DFT results

LAK run on NbN in I41md, (110) surface, 4.1 Å film finished: vacuum work function = 2.83 eV [experiment: NbN (phase not stated): work function = 3.92 eV]
r2SCAN+SOC run on Zr8ZnN4 (zirconium zinc nitride) in P-1, V_Zr^{×} defect (site 2 of 2), 26-atom simulation cell finished: density of states N(E) averaged over approximately EF ± 0.4 eV = 0.571 states/eV per atom
GGA-PBEsol run on Ba3Zn4Ge2 in C2/m, (010) surface, 8.8 Å film finished: density of states N(E) averaged over approximately EF ± 0.2 eV = 0.675 states/eV per atom
GGA-PBEsol run on intermetallic TiRh8, film, in (110) orientation,, roughly 11 Å in thickness, corresponding to a {100} face of the cubic parent finished: vacuum work function = 4.97 eV
HSE06+BSE run on PtSSe in P-3m1, ultrathin sheet, 2 monolayers finished: Eb^exc of the direct-exciton ground state = 0.320 eV, lowest dipole-allowed exciton energy = 1.338 eV
r²SCAN run on MnPt2Cu6 in C2/m, (100) surface, 10.5 Å film (remark: not the ground state) finished: theoretical band gap Eg = 0.00 eV
MACE-MPA-0 (machine-learned potential) run on K3InBr4 in I4/mmm finished: mean atomic volume = 37.9 A^3/atom
GGA-PBEsol run on MnPt5P (manganese platinum phosphide) in P4/mmm, Au_Pt defect (11-fold site), site fraction 1/20 finished: density of states N(E) averaged over approximately EF ± 0.4 eV = 0.403 states/eV per atom, degree of spin polarisation around EF = 35.50 %, largest local spin magnetic moment μ_spin = 3.979 Bohr magnetons
GGA-PBEsol run on Mg3IrAu2 in P4/mmm, (110) surface, 4.4 Å film finished: γ_surf = 1.20 J/m2
GGA-PBEsol run on BaAg2SiSe2Te2 in C2, V_Si^{×} defect, 32-atom host supercell, chemical potentials taken from the elemental phases finished: defect formation energy = 2.13 eV
GGA-PBEsol run on Sb4Te4SeS3 in P1 finished: mean atomic volume = 28.3 A^3/atom
r²SCAN run on intermetallic WPt6Ni in P4/mmm, V_Ni^{×} defect, 32-atom simulation cell finished: density of states N(E) averaged over approximately EF ± 0.4 eV = 0.748 states/eV per atom, degree of spin polarisation around EF = -19.91 %, largest local spin magnetic moment μ_spin = 1.132 Bohr magnetons
GGA-PBEsol run on Ti3Co2Cu3 in P-62m, Ag substituting for Cu, 1 in 9 finished: energy of substitution = 0.18 eV
GGA-PBEsol run on TiMnFeAl in F-43m finished: magnetic moment per atom = 0.49 Bohr magnetons per atom
r²SCAN run on vanadium trifluoride (VF3) in Pnma finished: largest local spin magnetic moment μ_spin = 1.649 Bohr magnetons
PET-OMAD-S (machine-learned potential) run on Zr2TiSi2 (zirconium titanium silicide) in P4/mbm, vanadium at the Ti position, site fraction 1/6 finished: energy of substitution = 0.51 eV